Calculated properties

1. Li4Br3Cl (Pm-3m, #221): PET-OMAD-S (machine-learned potential) ΔE_mix vs. Fm-3m LiCl and Fm-3m LiBr 10.84 meV per atom